First-principles data

When a neutral magnesium antisite on the lanthanum site (MgLa) (site 2 of 2) in MgLa2Y intermetallic (space group I-4m2, no. 119) (36-atom supercell, referenced to the pure elements) is calculated with hybrid DFT (HSE06) (remark: doubtful: it includes the strain energy of another functional's geometry), the ΔEf is -0.08 eV. When an atomically thin sheet of GaBNP (space group C2/m, no. 12) (layer count 1) is calculated with r2SCAN+D3(BJ)-ATM, the computed lowest direct band-gap energy E_dir is 2.651 eV. When Bi substituting for Sn (site 1 of 4) in NiAg11Sn4 (space group Pmm2) (1 in 8) is calculated with r2SCAN+SOC, the N(E) within ~0.4 eV of EF is 0.320 states/eV per atom. When germanium on the aluminum site (GeAl) (next to 2 Ag and 10 Al) in Ag5Al6 intermetallic (space group C2/m, no. 12) (site fraction 1/18) is calculated with PET-MAD-S 1.6 (machine-learned potential), the substitution energy is 0.54 eV. We ran DFT-PBEsol on the molybdenum chromium carbide MoCrC (space group P3m1, no. 156) and found that its ΔHf is -0.10 eV/atom. When the (010) surface of SnAg2Se2Te (space group Cmc2_1, no. 36) (film thickness 11.3 Å) is calculated with r2SCAN+SOC (remark: doubtful: it includes the strain energy of another functional's geometry), the surface energy per unit area is 0.22 J/m². We ran optB86b-vdW on Ni substituting for Ge in WGe2 (space group I4/mmm) (10% Ni) and found that its N(E) within ~0.4 eV of EF is 0.425 states/eV per atom. When the hafnium zirconium gold nitride HfZr2AuN (space group P4/mmm, no. 123) is calculated with hybrid DFT (HSE06), the computed bandgap energy is 0.00 eV.